Relaxed structures from a DFT study of B on Ga's site next to Te on As's site in GaAs (F-43m)

They can include metastable forms, forms that only their symmetry keeps from distorting, and reference structures, such as a clean host or a free molecule. Many lattices were held, and may come from another functional. Learned potentials proposed many of the starting structures, and made any amorphous part.

A supercell with the defect (107 As, 1 B, 107 Ga and 1 Te atoms, charge +1), relaxed in r2SCAN:
216
Lattice="0 0 -17.0037 17.0042 0 0 0 -17.0043 0" pbc="T T T"
Ga 8.48 -14.195 -17.001
Ga 14.165 -14.166 -16.995
Ga 0 -11.331 -16.998
Ga 5.669 -11.336 -17.001
Ga 11.33 -11.331 -17
Ga 2.841 -8.509 -16.997
Ga 8.485 -8.485 -16.999
Ga 14.194 -8.48 -17.001
Ga 11.335 -5.67 -17.001
Ga 5.639 -5.639 -16.975
Ga 8.508 -2.841 -16.997
Ga 11.33 0 -16.998
Ga 16.914 -16.914 -16.876
B 2.943 -2.944 -16.894
As 1.596 -4.125 -15.713
As 4.125 -1.597 -15.712
As 1.432 -15.566 -15.559
As 7.042 -15.633 -15.596
As 12.752 -15.589 -15.585
As 4.253 -12.754 -15.585
As 9.909 -12.764 -15.59
As 15.588 -12.752 -15.585
As 1.418 -9.919 -15.584
As 7.086 -9.921 -15.585
As 12.764 -9.91 -15.589
As 4.258 -7.096 -15.579
As 9.921 -7.087 -15.585
As 15.632 -7.043 -15.596
As 7.095 -4.259 -15.58
As 12.754 -4.253 -15.585
As 9.918 -1.419 -15.584
As 15.565 -1.433 -15.559
Ga 5.664 -14.186 -14.173
Ga 11.332 -14.17 -14.168
Ga 2.836 -11.336 -14.168
Ga 8.503 -11.342 -14.169
Ga 14.17 -11.332 -14.168
Ga 0.006 -8.492 -14.172
Ga 5.677 -8.511 -14.161
Ga 11.341 -8.503 -14.169
Ga 8.511 -5.677 -14.161
Ga 14.185 -5.665 -14.173
Ga 2.863 -5.639 -14.199
Ga 5.639 -2.864 -14.199
Ga 0.076 -2.826 -14.214
Ga 11.335 -2.837 -14.168
Ga 2.826 -0.076 -14.214
Ga 8.492 -0.006 -14.172
Ga 14.153 -16.999 -14.148
Ga 16.999 -14.153 -14.148
As 4.241 -15.633 -12.796
As 9.913 -15.591 -12.756
As 7.081 -12.761 -12.757
As 12.752 -12.753 -12.754
As 4.252 -9.921 -12.751
As 9.921 -9.921 -12.754
As 15.591 -9.914 -12.756
As 1.426 -7.055 -12.783
As 12.76 -7.081 -12.757
As 9.921 -4.253 -12.751
As 15.632 -4.242 -12.795
As 7.054 -1.426 -12.783
As 15.586 -15.586 -12.749
As 1.421 -12.749 -12.747
As 7.089 -7.089 -12.749
As 4.258 -4.258 -12.742
As 1.419 -1.42 -12.742
As 12.748 -1.421 -12.747
Ga 2.836 -14.195 -11.358
Ga 2.839 -8.485 -11.353
Ga 8.485 -2.839 -11.353
Ga 14.194 -2.836 -11.358
Ga 17.002 -17.002 -11.331
Ga 8.501 -14.172 -11.337
Ga 14.167 -14.167 -11.333
Ga 0.002 -11.33 -11.334
Ga 5.668 -11.342 -11.335
Ga 11.336 -11.337 -11.335
Ga 8.506 -8.506 -11.332
Ga 14.172 -8.501 -11.337
Ga 0.006 -5.666 -11.345
Ga 5.677 -5.677 -11.327
Ga 11.341 -5.669 -11.335
Ga 2.841 -2.841 -11.329
Ga 5.666 -0.007 -11.346
Ga 11.33 -0.002 -11.334
As 1.419 -15.589 -9.92
As 7.081 -15.592 -9.925
As 12.751 -15.588 -9.92
As 4.248 -12.764 -9.928
As 9.918 -12.754 -9.92
As 15.588 -12.751 -9.92
As 1.422 -9.91 -9.929
As 7.084 -9.921 -9.917
As 12.754 -9.918 -9.92
As 4.252 -7.087 -9.917
As 9.921 -7.084 -9.917
As 15.591 -7.082 -9.924
As 1.418 -4.254 -9.919
As 7.086 -4.253 -9.917
As 12.764 -4.248 -9.928
As 4.254 -1.419 -9.919
As 9.909 -1.422 -9.929
As 15.588 -1.419 -9.92
Ga 0.002 -14.168 -8.505
Ga 5.67 -14.17 -8.506
Ga 11.335 -14.17 -8.502
Ga 2.838 -11.331 -8.507
Ga 8.503 -11.337 -8.501
Ga 14.169 -11.336 -8.502
Ga 0.002 -8.505 -8.508
Ga 5.668 -8.503 -8.496
Ga 11.336 -8.503 -8.501
Ga 2.836 -5.67 -8.502
Ga 8.503 -5.669 -8.496
Ga 14.17 -5.67 -8.506
Ga -0.001 -2.84 -8.507
Ga 5.669 -2.837 -8.502
Ga 11.331 -2.838 -8.507
Ga 2.839 0 -8.507
Ga 8.504 -0.002 -8.508
Ga 14.168 -0.002 -8.505
As 4.252 -15.589 -7.086
As 9.918 -15.588 -7.087
As 15.587 -15.587 -7.087
As 1.418 -12.752 -7.087
As 7.083 -12.753 -7.086
As 12.752 -12.753 -7.085
As 4.248 -9.91 -7.074
As 9.918 -9.918 -7.084
As 15.588 -9.918 -7.087
As 1.421 -7.091 -7.09
As 7.081 -7.081 -7.078
As 12.752 -7.084 -7.086
As 4.253 -4.253 -7.084
As 15.588 -4.253 -7.086
As 9.909 -4.248 -7.074
As 1.417 -1.418 -7.094
As 7.09 -1.421 -7.089
As 12.751 -1.418 -7.087
Ga 5.69 -16.999 -5.685
Ga 2.843 -14.166 -5.673
Ga 8.504 -14.167 -5.671
Ga 14.169 -14.169 -5.669
Ga 0.002 -11.333 -5.67
Ga 5.67 -11.332 -5.668
Ga 11.335 -11.336 -5.668
Ga 8.501 -8.501 -5.666
Ga 14.167 -8.505 -5.671
Ga 5.664 -5.665 -5.652
Ga 11.332 -5.67 -5.668
Ga 16.999 -5.69 -5.685
Ga 2.831 -2.832 -5.684
Ga 14.165 -2.843 -5.672
Ga 0.004 -0.004 -5.684
Ga 11.333 -0.002 -5.67
Ga 2.836 -8.48 -5.643
Ga 8.48 -2.837 -5.643
As 1.406 -15.587 -4.251
As 7.089 -15.586 -4.252
As 12.751 -15.587 -4.251
As 9.918 -12.751 -4.25
As 15.587 -12.751 -4.251
As 12.751 -9.918 -4.25
As 15.586 -7.089 -4.252
As 1.432 -4.279 -4.273
As 4.278 -1.433 -4.273
As 15.587 -1.406 -4.251
As 4.252 -12.752 -4.249
As 1.419 -9.918 -4.25
As 7.081 -9.914 -4.247
As 9.913 -7.082 -4.247
As 4.241 -7.042 -4.206
As 12.752 -4.253 -4.249
As 7.042 -4.242 -4.206
As 9.917 -1.419 -4.25
Ga 2.961 -16.914 -2.924
Ga 16.914 -2.962 -2.924
Ga 8.507 -17.002 -2.836
Ga 0.004 -14.154 -2.83
Ga 5.69 -14.154 -2.839
Ga 11.333 -14.168 -2.832
Ga 2.839 -11.331 -2.834
Ga 8.504 -11.33 -2.832
Ga 14.168 -11.333 -2.832
Ga 5.666 -8.492 -2.828
Ga 11.33 -8.505 -2.832
Ga 17.002 -8.508 -2.836
Ga 8.492 -5.666 -2.828
Ga 14.153 -5.69 -2.839
Ga 2.826 -5.623 -2.758
Ga 5.623 -2.826 -2.758
Ga 11.33 -2.84 -2.834
Ga 14.154 -0.004 -2.829
As 4.278 -15.566 -1.401
As 9.917 -15.588 -1.415
As 15.586 -15.587 -1.428
As 12.751 -12.751 -1.416
As 1.417 -12.744 -1.416
As 7.09 -12.749 -1.413
As 4.254 -9.919 -1.416
As 9.909 -9.91 -1.412
As 15.588 -9.918 -1.415
As 1.419 -7.096 -1.414
As 7.054 -7.055 -1.408
As 12.748 -7.091 -1.413
As 9.919 -4.254 -1.415
As 15.565 -4.279 -1.401
As 7.096 -1.42 -1.414
As 12.744 -1.418 -1.416
Te 1.561 -1.562 -1.272
As 4.125 -4.125 -1.237
Ga 2.831 -14.154 -0.003
Ga 0.076 -5.624 -0.008
Ga 14.154 -2.832 -0.003
Ga 5.623 -0.077 -0.008

A supercell with the defect (219 As, 1 B, 219 Ga and 1 Te atoms, charge +1), relaxed in r2SCAN:
440
Lattice="8.5021 17.0043 -14.1698 -17.0042 -14.1703 -8.5019 -5.6681 22.6724 5.6679" pbc="T T T"
As -7.084 4.251 -21.254
Ga -8.503 5.668 -19.837
Ga -5.668 8.503 -19.837
Ga -8.502 11.336 -19.837
As -9.92 4.251 -18.422
As -7.085 7.084 -18.421
As -9.92 9.918 -18.421
As -4.251 9.919 -18.419
As -7.085 12.753 -18.421
As -9.92 15.586 -18.421
Ga -11.335 -0.001 -17.003
Ga -8.504 2.835 -17.004
Ga -11.336 5.668 -17.004
Ga -5.67 5.669 -17.001
Ga -8.502 8.502 -17.004
Ga -2.834 8.503 -17.002
Ga -11.338 11.335 -17.004
Ga -5.669 11.336 -17.004
Ga -0.001 11.338 -17.002
Ga -8.504 14.168 -17.006
Ga -2.833 14.186 -16.986
Ga -11.339 17.002 -17.005
Ga -5.672 16.986 -17.018
Ga -8.506 19.832 -17.007
Ga -11.339 22.671 -17.004
As -12.752 -1.417 -15.587
As -9.919 1.418 -15.586
As -12.751 4.251 -15.585
As -7.087 4.251 -15.588
As -9.92 7.085 -15.589
As -4.251 7.085 -15.587
As -12.758 9.916 -15.589
As -7.085 9.919 -15.587
As -1.417 9.919 -15.586
As -9.92 12.753 -15.588
As -4.249 12.754 -15.586
As 1.414 12.757 -15.585
As -12.755 15.586 -15.588
As -7.085 15.584 -15.587
As -1.424 15.624 -15.55
As 4.247 15.59 -15.586
As -9.92 18.419 -15.585
As -4.231 18.393 -15.606
As -12.754 21.254 -15.587
As -7.085 21.265 -15.585
As -9.919 24.09 -15.587
Ga -5.758 19.709 -14.259
Ga -2.706 22.762 -14.259
Ga -11.336 -2.834 -14.169
Ga -14.167 -0.002 -14.167
Ga -8.503 0.001 -14.169
Ga -11.335 2.835 -14.167
Ga -5.671 2.836 -14.169
Ga -14.182 5.666 -14.181
Ga -8.504 5.669 -14.17
Ga -2.836 5.67 -14.168
Ga -11.338 8.501 -14.171
Ga -5.668 8.502 -14.169
Ga 0 8.503 -14.168
Ga -14.171 11.334 -14.17
Ga -8.503 11.336 -14.17
Ga -2.834 11.335 -14.168
Ga 2.833 11.338 -14.169
Ga -11.34 14.167 -14.171
Ga -5.67 14.165 -14.172
Ga -0.001 14.178 -14.166
Ga 5.666 14.171 -14.169
Ga -14.173 17.004 -14.171
Ga -8.518 16.985 -14.174
Ga 2.827 17.006 -14.167
Ga -11.342 19.835 -14.172
Ga -14.172 22.673 -14.169
Ga -8.518 22.668 -14.165
Ga -11.338 25.508 -14.168
Ga -5.664 25.523 -14.165
Ga -8.502 28.343 -14.167
Ga -2.836 17.042 -14.098
Ga -0.039 19.84 -14.098
As -12.754 -4.252 -12.753
As -9.919 -1.417 -12.753
As -12.752 1.417 -12.752
As -7.085 1.417 -12.752
As -9.918 4.251 -12.751
As -4.253 4.251 -12.754
As -12.761 7.083 -12.759
As -7.086 7.084 -12.755
As -1.417 7.084 -12.753
As -15.589 9.917 -12.757
As -9.92 9.919 -12.754
As -4.252 9.918 -12.753
As 1.417 9.919 -12.752
As -12.754 12.752 -12.752
As -7.084 12.754 -12.753
As -1.415 12.753 -12.753
As 4.244 12.761 -12.751
As -15.587 15.586 -12.752
As -9.925 15.581 -12.75
As 7.085 15.587 -12.754
As -12.755 18.42 -12.754
As 4.251 18.419 -12.754
As -15.587 21.255 -12.753
As -9.928 21.254 -12.752
As 1.427 21.252 -12.752
As 7.085 21.254 -12.753
As -12.753 24.09 -12.754
As -7.084 24.089 -12.764
As 4.25 24.088 -12.752
As -9.918 26.923 -12.753
As -4.25 26.932 -12.751
As 1.422 26.929 -12.751
As -7.084 29.758 -12.751
As -4.248 15.576 -12.749
As 1.393 15.614 -12.745
As -7.106 18.393 -12.734
As -1.389 24.11 -12.734
As -1.542 18.544 -12.574
Te -4.109 21.113 -12.61
Ga -14.171 -8.502 -11.336
Ga -11.336 -5.668 -11.336
Ga -14.171 -2.834 -11.336
Ga -8.503 -2.834 -11.335
Ga -11.335 0.001 -11.335
Ga -5.671 0.001 -11.332
Ga -14.169 2.833 -11.335
Ga -8.501 2.835 -11.334
Ga -11.338 5.668 -11.338
Ga -5.67 5.669 -11.336
Ga -14.171 8.502 -11.338
Ga -8.502 8.502 -11.336
Ga -2.834 8.502 -11.335
Ga -11.333 11.34 -11.336
Ga -5.667 11.336 -11.335
Ga 0 11.335 -11.335
Ga -14.169 14.171 -11.335
Ga -8.484 14.185 -11.335
Ga -2.827 14.163 -11.33
Ga 2.823 14.183 -11.333
Ga -17.004 17.004 -11.335
Ga -11.34 17.004 -11.336
Ga -5.597 17.042 -11.338
Ga -0.025 17.029 -11.309
Ga 5.669 17.004 -11.336
Ga -14.172 19.838 -11.336
Ga -8.52 19.841 -11.338
Ga 2.841 19.832 -11.33
Ga -0.038 22.601 -11.338
Ga -11.343 22.675 -11.332
Ga 5.669 22.671 -11.336
Ga -8.506 25.511 -11.329
Ga -2.836 25.524 -11.337
Ga 2.819 25.489 -11.335
Ga -5.669 28.347 -11.331
Ga 0 28.343 -11.336
Ga -2.835 31.176 -11.336
B -2.724 19.729 -11.225
Ga -5.758 22.762 -11.206
As -4.074 18.544 -10.042
As -1.54 21.078 -10.042
As -15.586 -9.919 -9.917
As -12.754 -7.086 -9.921
As -15.587 -4.252 -9.919
As -9.92 -4.252 -9.919
As -12.753 -1.417 -9.92
As -7.086 -1.417 -9.918
As -15.589 1.417 -9.92
As -9.918 1.417 -9.918
As -4.251 1.417 -9.918
As -12.754 4.25 -9.919
As -7.084 4.251 -9.918
As -1.418 4.251 -9.921
As -15.587 7.085 -9.919
As -9.921 7.084 -9.919
As -4.252 7.084 -9.921
As 1.417 7.085 -9.919
As -12.752 9.921 -9.92
As -7.085 9.919 -9.919
As -1.418 9.918 -9.919
As -15.587 12.753 -9.919
As -9.909 12.762 -9.919
As -4.251 12.753 -9.919
As 1.418 12.752 -9.919
As -12.752 15.586 -9.917
As -7.048 15.622 -9.927
As -1.409 15.576 -9.911
As 4.253 15.587 -9.918
As -15.587 18.42 -9.918
As -9.92 18.418 -9.918
As 1.428 18.414 -9.911
As -7.107 21.236 -9.89
As -12.754 21.254 -9.918
As 4.251 21.255 -9.919
As -9.919 24.088 -9.92
As -4.231 24.11 -9.89
As 1.381 24.051 -9.927
As -7.083 26.924 -9.918
As -1.414 26.924 -9.916
As 4.243 26.914 -9.921
As -4.249 29.758 -9.917
As 1.416 29.757 -9.919
As -1.419 32.592 -9.921
As 4.25 32.591 -9.919
As 1.415 35.425 -9.918
Ga -17.004 -8.502 -8.501
Ga -14.171 -5.669 -8.502
Ga -17.004 -2.834 -8.502
Ga -11.336 -2.833 -8.502
Ga -14.171 0 -8.504
Ga -8.502 0.001 -8.501
Ga -17.005 2.834 -8.504
Ga -11.336 2.834 -8.503
Ga -5.667 2.835 -8.5
Ga -14.17 5.668 -8.503
Ga -8.502 5.668 -8.503
Ga -2.835 5.669 -8.503
Ga -17.004 8.502 -8.502
Ga -11.336 8.503 -8.503
Ga -5.668 8.502 -8.502
Ga 0 8.502 -8.501
Ga -14.169 11.337 -8.502
Ga -8.499 11.338 -8.502
Ga -2.834 11.335 -8.502
Ga 2.835 11.335 -8.501
Ga -17.005 14.17 -8.502
Ga -11.332 14.172 -8.501
Ga -5.664 14.177 -8.504
Ga 0.008 14.163 -8.494
Ga -14.17 17.004 -8.501
Ga -8.491 17.006 -8.504
Ga -2.808 17.029 -8.527
Ga 2.842 16.998 -8.494
Ga -11.339 19.838 -8.501
Ga -5.598 19.84 -8.54
Ga -0.025 19.812 -8.526
Ga -2.836 22.601 -8.539
Ga -8.518 22.677 -8.483
Ga 2.827 22.668 -8.504
Ga -5.672 25.522 -8.483
Ga -0.001 25.495 -8.503
Ga -2.833 28.344 -8.5
Ga 2.832 28.338 -8.503
Ga -0.002 31.175 -8.503
Ga 2.833 34.008 -8.502
As -12.752 -9.92 -7.083
As -15.587 -7.086 -7.084
As -9.92 -7.084 -7.085
As -18.421 -4.251 -7.085
As -12.753 -4.252 -7.086
As -15.586 -1.416 -7.084
As -9.918 -1.417 -7.086
As -18.42 1.417 -7.084
As -12.754 1.416 -7.087
As -7.084 1.416 -7.084
As -9.919 4.249 -7.086
As -15.588 4.25 -7.087
As -4.249 4.25 -7.084
As -18.421 7.085 -7.085
As -12.754 7.084 -7.085
As -7.086 7.084 -7.084
As -1.418 7.084 -7.087
As -15.587 9.919 -7.086
As -9.918 9.92 -7.086
As -4.251 9.919 -7.085
As 1.416 9.919 -7.085
As -18.423 12.753 -7.086
As -12.752 12.754 -7.085
As -7.082 12.758 -7.086
As -1.417 12.752 -7.086
As -15.588 15.586 -7.085
As -9.913 15.59 -7.087
As -4.246 15.613 -7.111
As 1.421 15.584 -7.081
As -12.753 18.42 -7.083
As -7.049 18.428 -7.122
As -1.412 18.414 -7.073
As 1.391 21.248 -7.11
As -9.924 21.252 -7.08
As -4.25 21.252 -7.075
As -7.085 24.091 -7.083
As -1.425 24.051 -7.121
As -4.247 26.928 -7.08
As 1.415 26.918 -7.087
As -1.415 29.757 -7.083
As 1.414 32.592 -7.087
Ga -11.337 -5.665 -5.665
Ga -14.17 -2.837 -5.671
Ga -8.502 -2.832 -5.666
Ga -17.005 -0.002 -5.669
Ga -11.336 0 -5.671
Ga -5.668 0.001 -5.665
Ga -19.84 2.832 -5.669
Ga -14.173 2.83 -5.675
Ga -8.502 2.834 -5.67
Ga -2.836 2.835 -5.663
Ga -17.005 5.666 -5.67
Ga -11.332 5.67 -5.674
Ga -5.665 5.669 -5.67
Ga -0.001 5.669 -5.669
Ga -19.838 8.503 -5.668
Ga -14.169 8.503 -5.67
Ga -8.5 8.504 -5.67
Ga -2.834 8.502 -5.668
Ga 2.834 8.502 -5.668
Ga -17.005 11.337 -5.669
Ga -11.333 11.338 -5.669
Ga -5.666 11.339 -5.669
Ga 0 11.336 -5.667
Ga -14.17 14.171 -5.668
Ga -8.499 14.172 -5.668
Ga -2.832 14.182 -5.68
Ga -11.333 17.005 -5.668
Ga -5.665 17.006 -5.675
Ga 0.007 16.997 -5.66
Ga -8.485 19.838 -5.682
Ga -2.828 19.833 -5.66
Ga -5.671 22.675 -5.663
Ga -0.002 22.669 -5.674
Ga -8.505 25.509 -5.666
Ga -2.833 25.489 -5.683
Ga -5.669 28.344 -5.664
Ga 0.001 28.338 -5.668
Ga -2.834 31.175 -5.667
Ga -0.003 34.011 -5.668
As -12.749 -1.423 -4.256
As -9.918 1.415 -4.252
As -12.754 4.25 -4.261
As -7.081 4.247 -4.256
As -21.255 7.086 -4.251
As -15.588 7.085 -4.251
As -9.919 7.083 -4.251
As -4.252 7.084 -4.251
As 1.416 7.084 -4.253
As -12.753 9.919 -4.252
As -7.085 9.921 -4.252
As -1.418 9.919 -4.251
As -15.588 12.753 -4.252
As -9.918 12.755 -4.251
As -4.249 12.76 -4.257
As 1.417 12.753 -4.252
As -12.753 15.587 -4.252
As -7.082 15.59 -4.254
As -1.418 15.586 -4.251
As -9.909 18.422 -4.258
As -4.253 18.419 -4.252
As -7.084 21.254 -4.251
As -1.416 21.255 -4.25
As -4.25 24.088 -4.252
As -1.418 26.914 -4.261
As -1.417 32.591 -4.25
As -9.921 -4.242 -4.242
As -7.088 -1.414 -4.247
As -15.585 1.416 -4.249
As -4.26 1.418 -4.241
As -18.421 4.251 -4.249
As -1.416 4.251 -4.249
As -18.42 9.919 -4.25
As 1.418 18.421 -4.25
Ga -11.339 2.837 -2.851
Ga -5.669 -2.833 -2.832
Ga -8.504 0.003 -2.823
Ga -2.834 0.001 -2.832
Ga -5.684 2.834 -2.816
Ga 0.001 2.835 -2.832
Ga -14.166 5.663 -2.85
Ga -8.484 5.672 -2.849
Ga -2.834 5.668 -2.834
Ga -17.004 8.503 -2.834
Ga -11.33 8.506 -2.838
Ga -5.666 8.505 -2.836
Ga 0 8.502 -2.834
Ga -19.838 11.337 -2.833
Ga -14.169 11.339 -2.835
Ga -8.5 11.339 -2.836
Ga -2.833 11.339 -2.836
Ga -17.006 14.171 -2.834
Ga -11.336 14.171 -2.834
Ga -5.666 14.172 -2.835
Ga 0 14.169 -2.834
Ga -14.17 17.005 -2.834
Ga -8.501 17.005 -2.834
Ga -2.835 17.004 -2.834
Ga -11.334 19.84 -2.836
Ga -5.667 19.837 -2.833
Ga 0.001 19.838 -2.833
Ga -8.503 22.673 -2.833
Ga -2.834 22.671 -2.833
Ga -5.669 25.508 -2.834
Ga 0.001 25.506 -2.835
Ga -2.835 28.337 -2.837
As -7.122 1.424 -1.381
As -1.416 1.417 -1.416
As -9.892 4.232 -1.438
As -4.252 4.249 -1.416
As -12.765 7.084 -1.416
As -7.083 7.085 -1.418
As -1.418 7.084 -1.416
As -15.587 9.92 -1.417
As -9.918 9.92 -1.417
As -4.251 9.921 -1.418
As -12.754 12.754 -1.418
As -7.084 12.754 -1.417
As -1.416 12.754 -1.416
As -9.919 15.587 -1.418
As -4.25 15.587 -1.415
As -12.753 18.421 -1.417
As -7.085 18.421 -1.416
As -1.418 18.421 -1.419
As -9.919 21.256 -1.416
As -4.251 21.255 -1.417
As -7.085 24.089 -1.415
As -1.417 24.09 -1.419
As -4.252 26.923 -1.418
As -1.417 29.755 -1.419
Ga 0 0.001 0.001
Ga -2.833 2.833 0.001
Ga -5.662 5.671 -0.003
Ga -8.483 8.517 -0.005
Ga -2.834 8.503 0
Ga -11.333 11.342 -0.003
Ga -5.664 11.34 0
Ga -14.171 14.172 0
Ga -8.502 14.171 -0.001
Ga -2.833 14.171 0.001
Ga -11.335 17.005 0
Ga -5.668 17.004 0.001
Ga -8.502 19.838 0.001
Ga -2.834 19.838 0
Ga -5.667 22.673 0.001
Ga -2.834 25.507 -0.001
As -9.919 12.754 1.416
As -4.25 12.754 1.418
As -12.755 15.588 1.415
As -7.086 15.587 1.417
As -9.921 18.421 1.418
As -4.251 18.421 1.418
As -7.085 21.256 1.417
As -4.25 24.09 1.418
Ga -2.836 11.333 2.833
Ga -5.669 14.17 2.834
Ga -8.502 17.005 2.833
Ga -5.669 19.838 2.835
